DFT results

[HISS] ZrAgCu [P-6m2, hexagonal]: near-Fermi-level density of states (DOS, window half-width ≈ 0.4 eV) = 0.514 states/eV per atom
[HISS+SOC] TaCuZn2 [P4mm], (110) surface, 5.9 Å film: computed electronic band gap = 0.00 eV